1. w-AlN, Ag_Al defect, charge -1, spin 1/2, about C3v symmetry, nucleus: Al with 4 N at 1.89 to 1.91 Å, 7.09 Å from the atom with the most spin: DD-PBE0 on HSE06 geometries (remark: the isotropic part lacks core polarization) ²⁷Al isotropic hyperfine coupling constant 6.98 MHz, axial part b of the aluminum-27 hyperfine interaction (A∥ = A_iso + 2b) 1.03 MHz
2. α-Al₂O₃, Mg_Al-Mg_Al, charge -1, spin 1/2, about C1 symmetry, nucleus: Al with 6 O at 1.83 to 2.01 Å, 1.83 Å from the atom with the most spin: DD-PBE0 on HSE06 geometries (remark: the isotropic part lacks core polarization) ²⁷Al isotropic hyperfine coupling constant -25.5 MHz, axial part b of the aluminum-27 hyperfine interaction (A∥ = A_iso + 2b) 1.21 MHz